DFT results

## Al3B5N5P3 (Cm), neutral B vacancy (site 1 of 5), 32-atom cell, from the pure elements
HSE06+D3(BJ) results
remark: doubtful: it includes the strain energy of another functional's geometry
defect formation enthalpy ΔHf: 4.40 eV

## CoAgCu3 (No. 160), neutral vacant Co site (VCo), 35-atom supercell, referenced to the pure elements
PBEsol results
defect formation enthalpy ΔHf: 1.60 eV

## ThNAt (No. 129), neutral vacant Th site (VTh), 24-atom supercell, referenced to the pure elements
rVV10 results
defect formation enthalpy ΔHf: 11.84 eV

## ScHf2Fe9 (No. 166), neutral vacant Hf site (VHf), 36-atom supercell, referenced to the pure elements
r2SCAN results
defect formation enthalpy ΔHf: 4.34 eV

## Sr3Rh2Cu (No. 167), neutral Rh interstitial (Rh_i), 24-atom supercell, referenced to the pure elements
PBEsol results
defect formation enthalpy ΔHf: 0.77 eV

## Cd2HgS2Te (Imm2), neutral S-on-Te antisite, 30-atom cell, from the pure elements
BLYP results
remark: doubtful: it includes the strain energy of another functional's geometry
defect formation enthalpy ΔHf: -0.64 eV

## CsPO3 (No. 62), neutral vacant Cs site (VCs), 40-atom supercell, referenced to the pure elements
MACE-MPA-0 (machine-learned potential) results
defect formation enthalpy ΔHf: 3.83 eV

## Zr3CoPtNiAl3 (No. 143), neutral Al-on-Zr antisite defect (AlZr), 27-atom supercell, referenced to the pure elements
HSE06 results
remark: doubtful: it includes the strain energy of another functional's geometry
defect formation enthalpy ΔHf: 1.18 eV

## Cu2HgO4 (No. 141), neutral H interstitial (H_i), 28-atom supercell, referenced to the pure elements
rev-vdW-DF2 results
remark: doubtful: it includes the strain energy of another functional's geometry
defect formation enthalpy ΔHf: -0.88 eV

## BaCu3S3 (No. 148), neutral Ba interstitial (Ba_i), 28-atom supercell, referenced to the pure elements
PBEsol results
defect formation enthalpy ΔHf: -3.25 eV

## WMo3Se7Te (No. 6), neutral vacant Mo site (VMo) (next to 4 Se and 2 Te), 24-atom supercell, referenced to the pure elements
rVV10 results
defect formation enthalpy ΔHf: 3.63 eV

## Sr3InO (No. 51), neutral vacant In site (VIn), 30-atom supercell, referenced to the pure elements
HSE06 results
remark: doubtful: it includes the strain energy of another functional's geometry
defect formation enthalpy ΔHf: 1.21 eV

## SnSTe (No. 109), neutral Te-on-Sn antisite defect (TeSn), 24-atom supercell, referenced to the pure elements
AM05 results
remark: doubtful: it includes the strain energy of another functional's geometry
defect formation enthalpy ΔHf: 0.60 eV

## Sc6RuBi2 (No. 189), neutral vacant Sc site (VSc) (12-fold site), 27-atom supercell, referenced to the pure elements
r2SCAN+SOC results
remark: doubtful: it includes the strain energy of another functional's geometry
defect formation enthalpy ΔHf: 1.98 eV

## Zr4TiIn5 (P4/mmm), neutral In-on-Ti antisite, 40-atom cell, from the pure elements
r2SCAN results
defect formation enthalpy ΔHf: 0.77 eV

## HfSn2GeO8 (No. 8), neutral Hf interstitial (Hf_i), 36-atom supercell, referenced to the pure elements
MACE-MPA-0 (machine-learned potential) results
defect formation enthalpy ΔHf: -6.56 eV

## Hf5Co2Au (I4/mcm), neutral Au-on-Co antisite, 32-atom cell, from the pure elements
r2SCAN results
defect formation enthalpy ΔHf: -0.16 eV

## ScInCrF6 (No. 5), neutral F interstitial (F_i), 27-atom supercell, referenced to the pure elements
HSE06 results
defect formation enthalpy ΔHf: -3.25 eV

## Zr4SnSe10, neutral Se vacancy (site 1 of 5) in a sheet, 30-atom cell, from the pure elements
r2SCAN results
defect formation enthalpy ΔHf: 2.77 eV

## K3Au3As2 (No. 166), neutral vacant K site (VK) (18-fold site), 32-atom supercell, referenced to the pure elements
r2SCAN results
defect formation enthalpy ΔHf: 2.09 eV

## Ge7SSe2Te4 (No. 8), neutral Ge-on-Te antisite defect (GeTe) (site 4 of 4), 42-atom supercell, referenced to the pure elements
LDA results
remark: doubtful: it includes the strain energy of another functional's geometry
defect formation enthalpy ΔHf: 1.66 eV

## Sc4IrAg3 (No. 166), neutral vacant Ag site (VAg) (next to 3 Ag, 3 Ir and 8 Sc), 32-atom supercell, referenced to the pure elements
optB88-vdW results
remark: doubtful: it includes the strain energy of another functional's geometry
defect formation enthalpy ΔHf: 1.09 eV

## VSe2 (No. 194), neutral vacant Se site (Va_Se) (site 2 of 2), 36-site supercell, μ_V at the V-rich limit
SevenNet-0 (machine-learned potential) results
remark: doubtful: it includes the strain energy of another functional's geometry
defect formation enthalpy ΔHf: 0.17 eV

## Cu7In (No. 225), neutral vacant In site (VIn), 32-site supercell, μ_In at the In-rich limit
vdW-DF2 results
remark: doubtful
defect formation enthalpy ΔHf: 0.15 eV